Calculations on Pt on Si's site in β-Si3N4 [P63/m] (net spin 1 μB at charge -3 and 0 μB at charge -4) with r2SCAN meta-GGA (remark: an unsure charge correction; such barriers missed their lab check, and real ones can be far lower) yield a classical electron trapping barrier from configuration-coordinate potential energy curves, defect charge -3 before capture of 0.02 eV, an electron capture barrier from Marcus theory (initial charge state -3) of 0.02 eV and a Marcus barrier for hole capture in charge state -4 of 1.59 eV.

With r2SCAN meta-GGA, we obtain for an O monovacancy (V<sub>O</sub>) in monoclinic hafnia (O site with Hf coordination number 3 and average bond distance 2.08 Å, supercell moment 0 μB for charge +2, 1 μB for charge +1) (remark: from an extrapolated curve; such barriers missed their lab check, and real ones can be far lower) a classical electron trapping barrier from configuration-coordinate potential energy curves, defect charge +2 before capture of 0.07 eV.

Calculations on substitutional Pd on the Si site (Pd<sub>Si</sub>) in 4H-silicon carbide (Si_h site, net magnetic moment 3 μB when the charge is -1 and 2 μB when it is -2) with HISS (remark: from an extrapolated curve; such barriers missed their lab check, and real ones can be far lower) yield a classical electron trapping barrier from configuration-coordinate potential energy curves, defect charge -1 before capture of 0.25 eV.

With HISS, we obtain for antisite Ga on the N sublattice (Ga<sub>N</sub>) in wurtzite gallium(III) nitride (overall spin moment 2 μB when the defect charge is +2, 3 μB when it is +1) (remark: from an extrapolated curve; such barriers missed their lab check, and real ones can be far lower) a classical barrier to hole trapping by the defect in charge state +1, from configuration-coordinate curves of 0.26 eV.

With HSE06 hybrid DFT, we obtain for substitutional Nb on the Si site (Nb<sub>Si</sub>) in low quartz (silicon dioxide) (overall spin moment 0 μB when the defect charge is +1, 1 μB when it is 0) (remark: the carrier changes its orbital on the way; from an extrapolated curve; such barriers missed their lab check, and real ones can be far lower) a classical electron trapping barrier from configuration-coordinate potential energy curves, defect charge +1 before capture of 0.46 eV.

With DD-r2SCAN, we obtain for an O monovacancy (V<sub>O</sub>) in IGZO [P2/m] (ordered cation arrangement, at the O site with 3 In and 1 Zn nearest neighbours, mean distance 2.12 Å, net magnetization 0 μB in charge state +2 and 1 μB in charge state +1, metastable structure in charge state +2) (remark: one charge is never the lowest (negative U); from an extrapolated curve; such barriers missed their lab check, and real ones can be far lower) a classical electron trapping barrier from configuration-coordinate potential energy curves, defect charge +2 before capture of 0.00 eV, an electron capture barrier from Marcus theory (initial charge state +2) of 0.00 eV and a Marcus barrier for hole capture in charge state +1 of 1.24 eV.

Calculations on substitutional Re on the Zr site (Re<sub>Zr</sub>) in monoclinic zirconium dioxide [P2<sub>1</sub>/c] (overall spin moment 2 μB when the defect charge is +1, 3 μB when it is 0) with DD-r2SCAN (remark: a lower electronic state was found; from an extrapolated curve; such barriers missed their lab check, and real ones can be far lower) yield a classical electron trapping barrier from configuration-coordinate potential energy curves, defect charge +1 before capture of 0.27 eV.

Calculations on interstitial C in beta-Ga2O3 [C2/m] (net spin 1 μB at charge +3 and 0 μB at charge +2, in a metastable form at charge +2) with HISS (remark: one charge is never the lowest (negative U); a lower electronic state was found; one vibration describes it poorly; the host also self-traps holes; such barriers missed their lab check, and real ones can be far lower) yield a classical barrier to hole trapping by the defect in charge state +2, from configuration-coordinate curves of 0.06 eV and a Marcus barrier for hole capture in charge state +2 of 0.02 eV.

Calculations on substitutional Co on the Hf site (Co<sub>Hf</sub>) in HZO [Pc] (spin magnetic moments of 2 and 3 μB in charge states +1 and 0, respectively, metastable in charge state 0) with HSE06 hybrid DFT (remark: the same atoms are lower as another defect; the carrier changes its orbital on the way; a real capture probably passes through an excited state; the host also self-traps holes; from an extrapolated curve; such barriers missed their lab check, and real ones can be far lower) yield a classical barrier to hole trapping by the defect in charge state 0, from configuration-coordinate curves of 0.05 eV.

Calculations on the vanadium interstitial in diamond cubic silicon (overall spin moment 3 μB when the defect charge is +2, 4 μB when it is +1) with DD-r2SCAN (remark: this level is far from its measurements; such barriers missed their lab check, and real ones can be far lower) yield a classical barrier to hole trapping by the defect in charge state +1, from configuration-coordinate curves of 1.78 eV and a Marcus barrier for hole capture in charge state +1 of 2.02 eV.